DFT results

(42-61) twin–matrix interface in WC-type WC
functional: r2SCAN meta-GGA
remark: a lower structure may exist
r_max of interstitial sites (site centre to nearest nucleus): 2.05 Å

the Σ93 (825)[11-2] symmetric tilt grain boundary in fcc Ir
functional: r2SCAN meta-GGA
r_max of interstitial sites (site centre to nearest nucleus): 2.33 Å

Σ17 (334)[1-10] symmetric tilt GB of CsCl-type NiAl
functional: r2SCAN meta-GGA
r_max of interstitial sites (site centre to nearest nucleus): 2.05 Å

Σ61 (650)[001] symmetric tilt grain boundary in diamond-cubic Si
functional: r2SCAN meta-GGA
remark: may depend on the cell's size
r_max of interstitial sites (site centre to nearest nucleus): 2.55 Å

Σ3 (110) twist grain boundary in bcc Mo
functional: r2SCAN meta-GGA
r_max of interstitial sites (site centre to nearest nucleus): 1.93 Å

asymmetric 61.9° grain boundary (1 -5 5)/(-7 -1 1) (Σ17) in fluorite NiSi2
functional: r2SCAN meta-GGA
r_max of the interstitial voids (to the nearest nucleus): 2.32 Å

the Σ3 (22-1)/(001)[1-10] asymmetric tilt grain boundary in fcc Rh
functional: r2SCAN meta-GGA
r_max of interstitial sites (site centre to nearest nucleus): 2.03 Å

the Σ9 (111)/(-1-15)[1-10] asymmetric tilt grain boundary in rock-salt TaC
functional: r2SCAN meta-GGA
r_max of interstitial sites (site centre to nearest nucleus): 2.18 Å

the Σ33 (714)[11-2] symmetric tilt grain boundary in CsCl-type IrAl
functional: r2SCAN meta-GGA
r_max of interstitial sites (site centre to nearest nucleus): 2.22 Å

Σ27 (115)[1-10] symmetric tilt grain boundary in diamond-cubic Ge
functional: r2SCAN meta-GGA
r_max of interstitial sites (site centre to nearest nucleus): 3.23 Å

(31-43) twin in hexagonal close-packed hafnium
functional: r2SCAN meta-GGA
remark: may depend on the cell's size; the boundary is a wide layer
r_max of interstitial sites (site centre to nearest nucleus): 2.24 Å

Σ7 (21-30)[0001] symmetric tilt grain boundary in hcp Os
functional: r2SCAN meta-GGA
r_max of interstitial sites (site centre to nearest nucleus): 2.11 Å

Σ83 (119)[1-10] symmetric tilt grain boundary in rock-salt TiN
functional: r2SCAN meta-GGA
r_max of interstitial sites (site centre to nearest nucleus): 3.16 Å

the Σ99 (7 7 10)[1-10] symmetric tilt grain boundary in bcc Ta
functional: r2SCAN meta-GGA
remark: may depend on the cell's size
r_max of interstitial sites (site centre to nearest nucleus): 2.13 Å

(-4 7 -1)/(1 -6 13) asymmetric GB (θ = 67°) of MoSi2 (C11b)
functional: r2SCAN meta-GGA
r_max of the interstitial voids (to the nearest nucleus): 2.15 Å

Σ3 (111)[1-10] symmetric tilt grain boundary in CsCl-type RuAl
functional: r2SCAN meta-GGA
r_max of interstitial sites (site centre to nearest nucleus): 2.08 Å

Σ37 (610)[001] symmetric tilt grain boundary in fcc Cu
functional: r2SCAN meta-GGA
r_max of interstitial sites (site centre to nearest nucleus): 2.04 Å

(100)-oriented twin boundary within monoclinic HfO2
functional: r2SCAN meta-GGA
r_max of interstitial sites (site centre to nearest nucleus): 2.03 Å

the asymmetric 35.4° grain boundary (1 -4 1)/(-11 -4 5) (Σ27) in bcc W
functional: r2SCAN meta-GGA
r_max of the interstitial voids (to the nearest nucleus): 2.11 Å

(102)[010] symmetrical tilt grain boundary in SnO2 with the rutile structure
functional: r2SCAN meta-GGA
r_max of interstitial sites (site centre to nearest nucleus): 2.03 Å

asymmetric 61.9° grain boundary (1 -5 5)/(-7 -1 1) (Σ17) in fluorite AuAl2
functional: r2SCAN meta-GGA
r_max of the interstitial voids (to the nearest nucleus): 2.59 Å

Σ3 (55-7)/(-1-13)[1-10] ATGB in fcc Au
functional: r2SCAN meta-GGA
remark: a lower structure may exist; may depend on the cell's size
r_max of interstitial sites (site centre to nearest nucleus): 2.21 Å

W-rich antiphase boundary on (0 0 1) with displacement vector 1/3[0 0 -1] in C11b WSi2
functional: r2SCAN meta-GGA
r_max of the interstitial voids (to the nearest nucleus): 1.82 Å

θ-CuAl2 grain boundary (asymmetric, 43°, planes (-5 -3 4)/(0 -1 3))
functional: r2SCAN meta-GGA
r_max of the interstitial voids (to the nearest nucleus): 2.16 Å